DFT results

We ran PBE0-D3(BJ)//ωB97X-D3(BJ) on the reactant complex of the gas-phase oxidative addition IrH(PF3)3 + NH3 → IrH2(NH2)(PF3)3 (singlet) (remark: not checked against measurements; strong spin-orbit coupling is left out) and found that its enthalpy at 298 K relative to the separated reactants is -105.5 kJ/mol.
We ran r²SCAN on a Si dangling bond (backed by two Si and one Ge, a centre of the Pb family) near the interface of SiO₂ on fully strained Si₀.₅Ge₀.₅(001) (a∥ = a_Si) (0.9 Å into the Si0.5Ge0.5 from interface 1, total charge -1, reaction: Si-H + H in a bond of the channel → bare Si + H2) (remark: one path at one site in one model; the bonds that change differ from those named; the same calculation in HSE06 missed its lab check) and found that its energy of the initial state relative to the neutral dangling bond alone, H2 in the gas and an electron at the conduction edge of Si0.5Ge0.5 is -0.23 eV and its energy of the transition state relative to the neutral dangling bond alone, H2 in the gas and an electron at the conduction edge of Si0.5Ge0.5 is 0.59 eV.
When the reaction SiH3CH3* → CH3* + SiH3* on Si-terminated tetragonal MoSi2(112) precovered with 6.5 CH3 per nm² (1.24 nm² cell) is calculated with harmonic transition-state theory on r2SCAN+rVV10//rev-vdW-DF2 (remark: the same calculation in rev-vdW-DF2 missed its lab check on clean surfaces' barriers; the surface itself rearranges; the layer rearranges into a higher form than its reference, and a lower one may exist; the layer has a lower arrangement that the search missed; the barrier may be far too high, as the path may not begin at the reactant's lowest pose; counts from the reactant's rearranged layer; the top may be too high, as its layer is in a higher form than the reactant's; may include a further rebuilding of the surface), the log10 of the backward rate constant in s⁻¹ (300 °C, per site at unit coverages) is -7.3.
When the reaction Ti(N(CH3)2)2Cl2* → Ti(N(CH3)2)Cl2* + N(CH3)2* on Al-terminated γ-TiAl(110) precovered with 7.3 Cl per nm² (1.37 nm² cell) is calculated with harmonic transition-state theory on optB88-vdW//rev-vdW-DF2 (remark: the same calculation in rev-vdW-DF2 missed its lab check on clean surfaces' barriers; the layer has a lower arrangement that the search missed; the surface itself rearranges; counts from the reactant's rearranged layer; the top may be too high, as its layer is in a higher form than the reactant's; the search may have missed a lower arrangement of the layer; may include a further rebuilding of the surface; the layer is metastable; any barrier to entering the layer is left out; may be too fast, as any rise to the separated fragments isn't counted), the log10 of the reaction probability per collision from the gas (300 °C, if the layer doesn't block it) is -7.7.
When an yttrium atom occupying an indium lattice site in bixbyite indium oxide (C2-symmetric In site, charge +2, no free-carrier scattering, 1e20 defects/cm³) is calculated with r2SCAN + T-matrix and Boltzmann transport (remark: this method missed its lab check on dopants that give free carriers; the defect's scattering is probably a little low), the reduction of the lattice thermal conductivity at 300 K is 17 % and the added thermal resistivity at 300 K is 15 m K/kW.
We ran r2SCAN with half a core hole on an O atom (neighbours Ga at 1.91 Å (which has 4 O), Zn at 1.96 Å (4 O), In at 2.24 Å (6 O), In at 2.33 Å (6 O); 2.3 Å from the defect) at an O vacancy (charge +2; the missing O was bonded to 1 In and 2 Ga; nearest metals In at 2.0 Å, Ga at 2.6 Å, Ga at 2.7 Å, Zn at 3.1 Å and Zn at 3.3 Å) in amorphous indium gallium zinc oxide with an atomic ratio of In:Ga:Zn = 2:1:1 (remark: such values missed their lab check; a learned potential made the glass) and found that its shift of the onset of the O K-edge absorption (relative to the same atom without the defect) is -0.97 eV and its shift of the centroid of the O K-edge absorption (relative to the same atom without the defect) is -0.32 eV.
When the vapor-phase conversion of MoOCl₃ and SiH₂Cl₂ into MoH(O)Cl₂ and SiHCl₃ by exchange of ligands is calculated with ωB97X-D3(BJ), the Mo-H distance (new bond in the first product) is 1.66 Å, the Mo-H Mayer bond order (new bond in the first product) is 0.95, the Hirshfeld charge on the Mo in the first product is 0.72 e, the Si-Cl distance (new bond in the second product) is 2.03 Å, the Si-Cl Mayer bond order (new bond in the second product) is 1.22 and the Hirshfeld charge on the Si in the second product is 0.35 e.
When an H atom (of a hydroxyl; nearest O at 0.984 and 1.91 Å; its O has In at 2.23 Å (which has 6 O), In at 2.26 Å (5 O), In at 2.28 Å (5 O)) at interstitial H (charge +1; as a hydroxyl; nearest metals In at 2.4 Å, In at 2.6 Å, Zn at 2.8 Å, In at 2.8 Å and In at 2.8 Å) in amorphous indium zinc oxide with an atomic In:Zn ratio of 5:1 is calculated with r²SCAN (remark: such values missed their lab check, which had only other elements; a learned potential made the glass), the quadrupole coupling C_Q of ²H is 0.241 MHz and the field-gradient asymmetry η is 0.06.
We ran HSE on a tungsten atom occupying a cadmium lattice site in zinc blende cadmium telluride (in its lowest form at each charge) (remark: not checked against measurements) and found that its change in formation energy at a hydrostatic volume change of -1.5% (charge +2, Fermi level at the valence band top) is 28 meV, its change in formation energy at a hydrostatic volume change of +1.5% (charge +2, Fermi level at the valence band top) is -29 meV, its change in formation energy at -2% biaxial strain in the (001) plane in the most favourable orientation (charge +2, Fermi level at the valence band top) is 131 meV, its change in formation energy at +2% biaxial strain in the (001) plane in the most favourable orientation (charge +2, Fermi level at the valence band top) is 151 meV, its change in formation energy at -1% strain under uniaxial stress along [110] in the most favourable orientation (charge +2, Fermi level at the valence band top) is 85 meV and its change in formation energy at +1% strain under uniaxial stress along [110] in the most favourable orientation (charge +2, Fermi level at the valence band top) is 40 meV.
When the reaction Zr* + F* + NH3(g) → Zr(NH2)* + HF(g) at a top Zr atom (originally bonded to 6 F; already out on the surface, 6.4 Å from its lattice site) on fluorinated m-ZrO₂(1̄11), F areal density 18.0 × 10¹⁴ cm⁻² (in a rebuilt form of the surface, 1.33 nm² cell) is calculated with HSE06-D3(BJ)//r2SCAN+rVV10 (remark: not checked against measurements; includes a rearrangement of the surface; the surface has many rebuilt forms, and lower ones may exist; the surface is metastable, as it has a lower form), the reaction energy of the ligand's uptake is 0.92 eV.
We ran r2SCAN on r2SCAN+rVV10 geometries on a surface O atom (bonded to 2 Ru, and to Mo of the adsorbate; 0.5 Å above the adsorbate-free surface's top heavy atom) beside intact adsorbed Mo(C6H6)2 on Ru(0001) surface with a 1/4 ML p(2×2) oxygen adlayer in hcp hollow sites (coverage 0.99 per nm²) (remark: partly dissociated, with a bond stretched by over 18%; at best metastable, as a reacted form is lower; a bond of the surface opens) and found that its Bader charge of O (ground state) is -0.97 e and its Bader charge of O (with the core hole, counting its charge) is -0.71 e.
We ran ωB97X-D3(BJ) on the activated complex in the gas-phase protolytic reaction between Si(CH₃)₄ and CH₃OH that yields Si(CH₃)₃(OCH₃) and CH₄ (singlet path) and found that its H-C distance (forming bond) is 1.55 Å and its H-C Mayer bond order (forming bond) is 0.30.
When an iron atom occupying an indium lattice site in Al₃InP₄ [P4̄3m] (an ordered alloy, with the pure elements as reservoirs) is calculated with r2SCAN with HSE06 band edges (remark: not checked against measurements), the formation energy with Fermi level in mid gap is 1.32 eV and the most stable charge with Fermi level in mid gap is 0.00 e.
We ran HSE on a lead atom occupying a zinc lattice site in cubic zinc sulfide (in its lowest form at each charge) (remark: not checked against measurements) and found that its transition level above valence band (+2/+1) is 0.65 eV, its pressure coefficient of the transition level's height above the valence band (+2/+1) is -3 meV/GPa and its pressure coefficient of the transition level's depth below the conduction band (+2/+1) is 66 meV/GPa.
We ran ωB97M-V/SMD//B3LYP-D4 on the aqueous cleavage of the Al-N bond of Al(NH2)2(NH3)-NHAl(NH2)2(NH3) (a cluster model of AlN) by HF (3 further explicit waters, etchant at 1 mol/L, a path on which the metal first binds the new group) (remark: this method missed its lab check; includes the metal's uptake of water; the metal may hold too few waters; forms with a further bridge, which can be much lower, were left out) and found that its electronic energy of the reactant complex relative to the separated reactants is -364.8 kJ/mol, its electronic energy of the first transition state relative to the separated reactants (Al-F forms) is -319.5 kJ/mol, its electronic energy of the intermediate relative to the separated reactants (with the bond whole and a new group other than water on the metal) is -358.9 kJ/mol, its electronic energy of the second transition state relative to the separated reactants (Al-N breaks) is -314.0 kJ/mol and its electronic energy of the product complex relative to the separated reactants is -370.6 kJ/mol.
We ran PBE0-D3(BJ)//ωB97X-D3(BJ) on the reactant complex of the gas-phase oxidative addition RuH2(PF3)3 + CH3OH → RuH3(CH3O)(PF3)3 (singlet) (remark: not checked against measurements) and found that its enthalpy at 298 K relative to the separated reactants is -77.7 kJ/mol.
When a vanadium atom occupying a silicon lattice site complexed with a scandium atom occupying a silicon lattice site in 4H-silicon carbide [P6₃mc] (in its lowest form at each charge) is calculated with DD-r2SCAN (remark: not checked against measurements), the lowest principal value of the elastic dipole (positive if it expands the crystal) (charge -1, Fermi level at the valence band top) is 17.6 eV, the middle principal value of the elastic dipole (positive if it expands the crystal) (charge -1, Fermi level at the valence band top) is 19.0 eV and the highest principal value of the elastic dipole (positive if it expands the crystal) (charge -1, Fermi level at the valence band top) is 23.5 eV.
We ran HISS on Al on Si's site near the interface of pseudomorphic Si0.75Ge0.25 on Si(001) (2.0 Å into the Si from interface 1, at a site bonded to 4 Si) (remark: one site in one model; shallow levels aren't counted) and found that its stable charge across the gap of Si0.75Ge0.25 is -1 e.
When HCl(ad) → Cl(ad) + H(ad) on the Si-terminated Mo₃Si(110) slab pre-dosed with 11.8 N per nm² (1.35 nm² cell) is calculated with rev-vdW-DF2 (remark: this method missed its lab check on clean surfaces' barriers; the surface itself rearranges; the layer rearranges into a higher form than its reference, and a lower one may exist; the layer has a lower arrangement that the search missed; counts from the reactant's rearranged layer; the top may be too high, as its layer is in a higher form than the reactant's; may include a further rebuilding of the surface; the barrier may be far too high, as the top wasn't joined to the reactant; no saddle, as the path falls straight to the products), the energy of the proposed path's top above the separately adsorbed products is 3.53 eV.
When the reactant complex of the gas-phase reaction Ru(cyclo[CHCHCHCHN])(EtCp) + SiF(OSiH3)3 → Ru(cyclo[CHCHCHCHN])F + Si(OSiH3)3(cyclo[C(CH2CH3)CHCHCHCH]) (singlet; second reactant: a molecular model of a fluoride; surface modeled: silica) is calculated with ωB97X-D3(BJ), the Ru-C distance (bond that the reaction breaks) is 2.15 Å, the Ru-C Mayer bond order (bond that the reaction breaks) is 2.55, the Si-F distance (bond that the reaction breaks) is 1.59 Å, the Si-F Mayer bond order (bond that the reaction breaks) is 1.13, the Ru-F distance (bond that the reaction forms) is 4.30 Å and the Ru-F Mayer bond order (bond that the reaction forms) is 0.00.
When gaseous Pt(CH3)CpCl2 is calculated with ωB97X-D3(BJ), the dipole moment is 7.48 D.
When a chlorine–chlorine defect pair (Cl_O–Cl_O) in cuprite cuprous oxide (in its lowest form at each charge) is calculated with r²SCAN (remark: the supercell may bias an open shell's anisotropy; not checked against measurements), the lowest principal value of the elastic dipole (positive if it expands the crystal) (charge -1, Fermi level at the valence band top) is -11.4 eV, the middle principal value of the elastic dipole (positive if it expands the crystal) (charge -1, Fermi level at the valence band top) is -7.5 eV and the highest principal value of the elastic dipole (positive if it expands the crystal) (charge -1, Fermi level at the valence band top) is -4.2 eV.
We ran r2SCAN+rVV10 on a single Co adatom on a 1-ML pseudomorphic Cu overlayer on Ir(111) (remark: the added element's arrangement is assumed) and found that its distance to the nearest Cu atom (at its lowest site) is 2.35 Å, its height above the clean surface's outermost atom (at its lowest site) is 1.66 Å, its Bader charge (at its lowest site) is 0.17 e, its magnitude of its Hirshfeld spin moment (at its lowest site) is 2.13 μB and its energy in the hcp hollow less that in the fcc hollow is 0.027 eV.
We ran PBEsol on r2SCAN geometries on a single interstitial Ge atom in a-SiBCN:H with 8% H (charge +4, Fermi level at mid-gap, mean over cells' lowest sites) (remark: not checked against measurements; the glass is a bond-switching model; the guest binds to a flaw of the glass in some cells; charge or spin leaves the guest in some cells; the glass settled further in some cells; this method may prefer other sites) and found that its solution energy (against bulk Ge) is 4.64 eV and its solution energy (against a free Ge atom) is 0.49 eV.
We ran r2SCAN + T-matrix and Boltzmann transport on V on Al's site in α-Al2O3 [R-3c] (neutral, 2 unpaired electrons, 1e20 defects/cm³, averaged over directions) (remark: this method missed its lab check; leaves out scattering by the defect's spin or reorientation) and found that its lattice thermal conductivity at 200 K is 65.8 W/(m K), its lattice thermal conductivity at 400 K is 25.3 W/(m K) and its lattice thermal conductivity at 600 K is 16.4 W/(m K).
When SiH₃CH₃ coadsorbed with a pre-existing acetylacetonate adlayer (2.6 acac per nm²) on a Co/Si-terminated CoSi(100) slab (1.56 nm² cell, acac: acetylacetonate) is calculated with rev-vdW-DF2 (remark: this method missed its lab check on clean surfaces; it may split as it lands; the clean surface's cell may differ in width; it binds differently on the clean surface), the change in adsorption energy from the clean surface (positive if weaker) is 0.86 eV.
We ran r²SCAN on an additional germanium atom in the amorphous AlN matrix (Fermi level at mid-gap) (remark: not checked against measurements; a learned potential made the glass; no lower charge was tried) and found that its most stable charge state is 0.00 e.
We ran r2SCAN on HSE06 geometries on a silicon–sulfur defect pair (Si_Hf–S_O) in monoclinic hafnium oxide [P2₁/c] (charge -1, spin 1/2, on the O site with 4 Hf at a mean 2.20 Å, about C1 symmetry, nucleus: O with 1 Si at 1.70 Å and 2 Hf at 2.12 to 2.13 Å, 1.7 Å from the atom with the most spin) (remark: this charge is never the stable one) and found that its quadrupole coupling eQVzz/h of ¹⁷O is 2.27 MHz and its net spin on the atom (in its Voronoi cell) is 0.047 electrons.
When the reaction Ni(iPr-amd)2* → Ni(CH3CH(CH3)NC(CH3)NC(CH3)CH3)(iPr-amd)* + H* on Al/Ni-terminated NiAl(110) precovered with 21.9 Ni per nm² (1.64 nm² cell, iPr-amd: N,N'-diisopropylacetamidinate) is calculated with RPBE//rev-vdW-DF2 (remark: may include the slab's own magnetism; the program warned about an electronic state), the activation barrier from the adsorbed reactant is 1.27 eV and the energy of the transition state relative to the gas-phase reactant is 0.13 eV.
When an O atom (neighbours Ga at 1.88 Å (which has 5 O), Zn at 1.97 Å (4 O), Zn at 2.01 Å (4 O), Ga at 2.06 Å (5 O)) in amorphous In-Ga-Zn oxide (In:Ga:Zn = 2:3:1) (defect-free, quenched sample 5) is calculated with r²SCAN (remark: not checked against measurements; a learned potential made the glass), the initial-state O 1s binding-energy shift (relative to its element's mean in the defect-free film) is 0.24 eV.
We ran r2SCAN ΔSCF on the O atom (of those within 4 Å) whose 1s level changes most at an O vacancy holding one H (charge +1) in amorphous indium gallium zinc oxide with an atomic ratio of In:Ga:Zn = 5:1:3 (remark: not checked against measurements; a learned potential made the glass; some sites aren't minima in HSE06; some sites include a lasting rearrangement of the glass) and found that its scatter (1σ) of the core-level O 1s binding-energy shift (over 18 sites) is 0.37 eV.
We ran r²SCAN on Se segregated at the Σ5 (210)[001] symmetric tilt grain boundary in bcc Mo (substituting for Mo 0.5 Å from the boundary plane, one solute atom per 0.89 nm²) (remark: this method missed its lab check) and found that its segregation energy from a substitutional site in bulk Mo (negative if bound) is -1.86 eV.